Calculated properties

Q: What does scalar-relativistic PBE0 give for an isolated pair of neutral P and Ti atoms (lowest electronic state found, relative to the separate atoms) (remark: not checked against measurements)?
A: The interaction energy (0.15 Å apart) is 11365.5 eV, the interaction energy (0.2 Å apart) is 6509.6 eV, the interaction energy (0.25 Å apart) is 4145.0 eV, the interaction energy (0.3 Å apart) is 2819.6 eV, the interaction energy (0.35 Å apart) is 1924.3 eV and the interaction energy (0.4 Å apart) is 1352.0 eV.

Q: What does scalar-relativistic r²SCAN give for an isolated neutral Mo–Cd atom pair (lowest state found, E(AB) − E(A) − E(B)) (remark: not checked against measurements)?
A: The interaction energy (2.4 Å apart) is 0.404 eV, the interaction energy (2.6 Å apart) is -0.147 eV and the interaction energy (2.8 Å apart) is -0.347 eV.